Calculated properties

PBEsol run on anatase HfO2 [I41/amd] (remark: doubtful) finished: m_h* (harmonic average over directions) = 1.070 m0
optB88-vdW run on ZrSSe, two-dimensional crystal, 2L, θ = 180°, S atop S (remark: doubtful) finished: electron affinity χ = 5.52 eV
MACE-MPA-0 (machine-learned potential) run on Hf4Pt2AlGa [Pmmm], (1+1) SL finished: volume = 18.3 Å3/atom
PBE run on V2TaTiC4 [P2/c], (2+2) SL (remark: doubtful: the average over energy may be far from the value at the Fermi level itself, and can even change the other way) finished: density of states N(E) averaged over approximately E_F ± 0.4 eV = 0.427 states/eV per atom
PBEsol run on AgAuYTlO4 [P-6m2], (2+2) SL finished: volume = 16.2 Å3/atom
r2SCAN run on BaSrPt2Al2 [Pmm2], (2+2) SL finished: density of states N(E) averaged over approximately E_F ± 0.4 eV = 0.615 states/eV per atom
PET-OMat-S+D3(BJ) (machine-learned potential) run on SbAsS2I2 [P21/m], (2+2) SL finished: volume = 27.9 Å3/atom
rev-vdW-DF2 run on In3GaTe2S2 [P3m1] (remark: doubtful: the gap is so narrow that the bands may be inverted) finished: m_h* (harmonic average over directions) = 0.441 m0